The reaction O-H* + SiMe4 → O-SiMe3* + CH4 (first ligand exchange) on α-cristobalite SiO$_{2}$(101) slab with 4.9 single Si–OH groups per square nanometer of surface (1.63 nm² surface cell) was studied in r²SCAN+rVV10, where its length of the newly formed Si–O bond in the product equals 1.67 Å.